* monoclinic Ta₄Co₇Ni (C2/m): DFT-PBEsol density of electronic states g(E) within roughly 0.4 eV on either side of the Fermi level 1.360 states/eV per atom, spin polarization near E_F -4.51 %, largest on-site spin moment 0.200 Bohr magnetons
* orthorhombic Hf₂WTiO₈ (Cmm2): SCAN density of electronic states g(E) within roughly 0.4 eV on either side of the Fermi level 0.227 states/eV per atom, spin polarization near E_F 87.60 %, largest on-site spin moment 1.176 Bohr magnetons
* monoclinic PbSi₂Ge₃ (Cm), (100)-plane biaxial strain: +2.25%, cell clamped out of plane: DFT-PBE density of electronic states g(E) within roughly 0.4 eV on either side of the Fermi level 0.128 states/eV per atom, total energy per atom referenced to zero strain 9.678 meV per atom, mean in-plane stress (negative in compression) 2.576 GPa
* monoclinic TaW₃Se₆Te₂ (Pm): PW91 (remark: doubtful) density of electronic states g(E) within roughly 0.4 eV on either side of the Fermi level 0.276 states/eV per atom
* orthorhombic WMoC (Pnc2), [100] axis strained uniaxially by +2%: DFT-r2SCAN density of electronic states g(E) within roughly 0.4 eV on either side of the Fermi level 0.499 states/eV per atom, total energy per atom referenced to zero strain 5.830 meV per atom, uniaxial stress σ (positive in tension) 7.714 GPa
* Re2SeTe3 (P21/m): DFT-r2SCAN density of electronic states g(E) within roughly 0.4 eV on either side of the Fermi level 0.507 states/eV per atom
* TaW5CN5 (P3m1): DFT-r2SCAN density of electronic states g(E) within roughly 0.4 eV on either side of the Fermi level 0.364 states/eV per atom
* WTa3Se4Te4 (P3m1), +0.5% uniaxial strain along [0001]: rVV10 (remark: doubtful) density of electronic states g(E) within roughly 0.4 eV on either side of the Fermi level 0.601 states/eV per atom
* Ti2GeSi3 (P2/c), +3% biaxial strain in the (001) plane, other dimensions held: DFT-r2SCAN density of electronic states g(E) within roughly 0.4 eV on either side of the Fermi level 0.351 states/eV per atom, total energy per atom referenced to zero strain 23.47 meV per atom, mean in-plane stress (negative in compression) 8.096 GPa
* hexagonal Zr₃Al₃C₅ (P6₃/mmc), (112̄0) plane strained biaxially by -2.4%: DFT-PBEsol density of electronic states g(E) within roughly 0.4 eV on either side of the Fermi level 0.096 states/eV per atom, total energy per atom referenced to zero strain 20.06 meV per atom, mean in-plane stress (negative in compression) -11.41 GPa
* hexagonal TaMo₃S₈ (P6̄m2), (0001) plane strained biaxially by -1.5%: DFT-r2SCAN density of electronic states g(E) within roughly 0.4 eV on either side of the Fermi level 0.167 states/eV per atom
* FeSb (P63/mmc), spins ferromagnetic: DFT-PBEsol density of electronic states g(E) within roughly 0.4 eV on either side of the Fermi level 0.918 states/eV per atom, spin polarization near E_F -39.59 %, largest on-site spin moment 1.328 Bohr magnetons
* rhombohedral TiNbCo₄ (R3̄m): DFT (LDA) density of electronic states g(E) within roughly 0.4 eV on either side of the Fermi level 1.438 states/eV per atom
* orthorhombic RuCo₂PdSi₈ (Pmmm): DFT-r2SCAN density of electronic states g(E) within roughly 0.4 eV on either side of the Fermi level 0.284 states/eV per atom
* tetragonal Ti₇Ru₃Al₄ (P4mm): DFT-PBE density of electronic states g(E) within roughly 0.4 eV on either side of the Fermi level 0.824 states/eV per atom
* tetragonal NiPd (P4/mmm), 22% unlike-species pairs, P4/mmm ordering: RPBE density of electronic states g(E) within roughly 0.4 eV on either side of the Fermi level 1.442 states/eV per atom, spin polarization near E_F -47.81 %, largest on-site spin moment 0.759 Bohr magnetons
* orthorhombic TiTa₂NbO₈ (Cmmm): DFT (LDA) density of electronic states g(E) within roughly 0.4 eV on either side of the Fermi level 0.543 states/eV per atom
* tetragonal K₃SbBi₂O₉ (P4/mmm): DFT-r2SCAN (remark: doubtful) density of electronic states g(E) within roughly 0.4 eV on either side of the Fermi level 0.149 states/eV per atom
* tetragonal Sr₅Si₃ (I4/mcm): DFT-PBE (remark: doubtful) density of electronic states g(E) within roughly 0.4 eV on either side of the Fermi level 0.476 states/eV per atom
* Co2Al13Cd (Amm2), +1% biaxial strain in the (001) plane, other dimensions held: WC density of electronic states g(E) within roughly 0.4 eV on either side of the Fermi level 0.451 states/eV per atom
* trigonal Pb₂SnNb₃O₉ (P3̄m1), [112̄0] axis strained uniaxially by -1%: DFT-PBEsol density of electronic states g(E) within roughly 0.4 eV on either side of the Fermi level 0.357 states/eV per atom, total energy per atom referenced to zero strain 0.177 meV per atom, uniaxial stress σ (positive in tension) -0.354 GPa
* simple cubic tin: revTPSS (remark: doubtful) density of electronic states g(E) within roughly 0.4 eV on either side of the Fermi level 0.541 states/eV per atom
* trigonal AgCu₂Sn (P3m1): PW91 density of electronic states g(E) within roughly 0.4 eV on either side of the Fermi level 0.250 states/eV per atom
* tetragonal Pt₈In₂As (P4/mmm): PW91 density of electronic states g(E) within roughly 0.4 eV on either side of the Fermi level 0.406 states/eV per atom